Calculated properties

With r²SCAN+rVV10, we obtain for ordered In0.2Sc0.8N (space group R-3m) (remark: doubtful: it includes the strain energy of another functional's geometry) a heat of formation of -1.8 eV/atom.